{"formula": "PbSi2C3", "sg": "P3m1", "xc": "v2-sregTM", "strong-absorption onset (α = 10 μm⁻¹) [eV]": 2.558, "reflectance at 589 nm [%]": 29.79, "n(589 nm)": 3.395, "optical extinction coefficient at a wavelength of 589 nm": 0.160, "n(193 nm)": 2.711, "optical extinction coefficient at a wavelength of 193 nm": 2.837}
{"formula": "delafossite AgAlO₂", "sg": "R3̄m, #166", "xc": "TASK", "strong-absorption onset (α = 10 μm⁻¹) [eV]": 3.976, "reflectance at 589 nm [%]": 14.41, "n(589 nm)": 2.224, "optical extinction coefficient at a wavelength of 589 nm": 0.000, "n(193 nm)": 1.353, "optical extinction coefficient at a wavelength of 193 nm": 1.575}
{"formula": "trigonal Cu2 F6 Ti1", "sg": "P3̄1m, #162", "xc": "PBE0", "strong-absorption onset (α = 10 μm⁻¹) [eV]": 3.352, "reflectance at 589 nm [%]": 14.52, "n(589 nm)": 2.231, "optical extinction coefficient at a wavelength of 589 nm": 0.000, "n(193 nm)": 0.775, "optical extinction coefficient at a wavelength of 193 nm": 0.370}
{"formula": "tetragonal Sr1 Te3", "sg": "P4̄2₁m, #113", "xc": "r²SCAN", "strong-absorption onset (α = 10 μm⁻¹) [eV]": 1.615, "reflectance at 589 nm [%]": 48.29, "n(589 nm)": 4.585, "optical extinction coefficient at a wavelength of 589 nm": 2.068, "n(193 nm)": 1.427, "optical extinction coefficient at a wavelength of 193 nm": 1.745}